Simulation summary

With DFT (r2SCAN), we obtain for a Ga atom (bonded to 4 O at 1.83 to 1.91 Å) (the higher in coupling of 2 such) in amorphous InGaZnO4 (cooled at 270 K/ps) (defect-free, quenched sample 7) (remark: such values missed their lab check; a learned potential made the glass) a quadrupole coupling C_Q of ⁷¹Ga of 20.1 MHz and a field-gradient asymmetry η of 0.65.